1. L12 FePd3: PBE elastic Debye temperature 341.2 K
2. monoclinic ordered HfTa1.5Nb0.5C3 (space group Cm): MACE-MPA-0 (machine-learned potential) bulk modulus 333 GPa
3. orthorhombic GeZnO2 (space group Pmc21): PBEsol energy of formation -1.32 eV per atom
4. orthorhombic ordered Zr0.5Ti0.5NbSi2 (space group Pmm2), at 2.5 GPa: PBE lattice constant a 3.645 Å, lattice constant b 7.596 Å, lattice constant c 4.588 Å, density 5.717 g/cm³, mean distance to the nearest neighbour 2.623 Å, shortest distance from Si to its first shell of neighbours 2.600 Å